Simulation summary

formula  space group  system  theory  ΔH_f [eV per atom]  measured
Mn1 Na1 O7 P2  P1  -  r²SCAN+U  -2.4  -
In1 Nb1 Rh2  Fm-3m  -  DFT-PBE  -0.3  -
CsInSb2  C2/m  -  r²SCAN+rVV10  -0.5  -
B1 P1 S3  R-3  -  r²SCANh  -0.4  -
B4 Co1 U1  Pbam  -  DFT-r2SCAN  -0.5  -
Na3Pb3Bi2  I4122  no spin  DFT-r2SCAN  -0.2  -
Be2Ga2Te4Se  C2  -  DFT-r2SCAN  -0.5  -
Ca1 Fe1 O2  P-4m2  -  r²SCAN+U+rVV10  -2.4  -
Ca1 H5 Rh1 Sr1  Imm2  -  DFT-r2SCAN  -0.7  -
Bi6Mg3Te2Br8  P-1  -  DFT-r2SCAN  -0.9  -
As2 Au3 Cs2 Rb1  R-3m  -  r²SCAN+rVV10  -0.6  -
Os1 Sb1 Te1  P21/c  no spin  DFT-PBE  -0.1  -
Lu2 S3  Pnma  -  DFT-PBE  -2.0  -
Al1 H1 O2  Fdd2  -  DFT-r2SCAN  -2.5  Al1 H1 O2 (boehmite, Cmcm): formation enthalpy -987.4 kJ/mol (298 K)
Cs2 Hf1 Mg1 Te4  C222  -  r²SCAN+rVV10  -1.1  -
Fe3 Ge1 Te2  P63/mmc  -  DFT-PBE  -0.1  -
Mg2 Nb1 Sn2 Ti3  Pmm2  -  DFT-r2SCAN  -0.2  -
H6 I1 P1 Si1  Pmn21  -  r²SCAN+D4  -0.1  -
Mn2Rh3TiTe3  Imm2  -  r²SCAN+rVV10  -0.6  -
GeNF  Iba2  -  r²SCAN+rVV10  -1.2  -
Fe3 O7 V1  R3m  -  r²SCAN+U  -1.9  -
Bi2 In1 Te4 Tl1  R-3m  -  r²SCAN+rVV10  -0.3  -
Al1 Ir2 Mn1  I4/mmm  -  DFT-r2SCAN  -0.8  -
Ni1 O3 Si1  R-3  -  DFT-r2SCAN  -2.2  -
Be2 H5 O7 P3  Cm  -  DFT-PBE  -1.5  -
Co1 La2 Mn1 O6  P21/c  -  r²SCAN+U  -2.8  -
Hf1 Mg2 O6 Ti1  R3  -  DFT-r2SCAN  -3.3  -
Li4 O6 Tc1 Ti1  C2  -  DFT-r2SCAN  -2.4  -
HoScO2Cl2  P21/m  -  r²SCAN+rVV10  -3.4  -
O3 Pr2  C2/c  -  DFT-r2SCAN  -3.5  O3 Pr2 (phase not stated): formation enthalpy -1810 kJ/mol, or -3.75 eV/atom
Cs2 Na1 S4 Ta1  C2/c  -  DFT-r2SCAN  -1.5  -
Ba3 Lu4 O9  R3  -  DFT-r2SCAN  -3.5  -